Calculated properties

r2SCAN meta-GGA run on 4H-zinc sulfide, P63mc (form 2) before relaxation (remark: doubtful: it includes the strain energy of another functional's geometry) finished: energy relative to the P63mc (form 1) structure = 0.65 meV/atom